When an ultrathin sheet of CdI2 (cadmium iodide) in P-3m1 (4L) is calculated with LDA, the calculated band gap is 2.25 eV. When bulk CdI2 (phase not stated) is measured, the band gap is 3.48 eV.
We ran PBEsol on TaNbSnO6 in Cm (remark: doubtful: two programs disagree under PBEsol) and found that its calculated band gap is 1.87 eV.
We ran DD-r²SCANH on Sr2AgSbO6 in I4/m and found that its calculated band gap is 2.04 eV.
We ran SG4 on Nb4Si4BiSb3 in I4mm and found that its calculated band gap is 0.00 eV.